First-principles data

When PtPdNi2Ge4 (Pm) (+1.2% biaxial strain in the (001) plane) is calculated with MACE-MPA-0 (machine-learned potential), the E(ε) − E(0) is 2.193 meV/atom and the mean in-plane stress (negative in compression) is 1.890 GPa. When FeNiGe (P63/mmc) (+2.4% biaxial strain in the (11-20) plane) is calculated with LDA (remark: doubtful), the E(ε) − E(0) is 10.04 meV/atom and the mean in-plane stress (negative in compression) is 5.598 GPa.